Computed values

At the PET-OMat-S (machine-learned potential) level, Cr6FePt5 in Immm, no. 71 shows a V/N of 13 Å^3/atom.

At the PBEsol level, CsSnBiBr6 in P-31c shows a V/N of 43 Å^3/atom.